PBE+D3(BJ) predicts that a substitutional P impurity at the Se site (PSe) (next to 2 Sn and 1 Zr) in ZrSnS$_2$Se$_2$ [Pm] (substitution level 1/8) has a unit-cell edge length a of 5.733 angstrom, a b lattice parameter of 3.709 angstrom, a c of 6.633 angstrom, an average nearest-neighbor distance at the 3-coordinate dopant site of 2.637 angstrom and a lattice volume change on a per-atom basis of -1.578 %.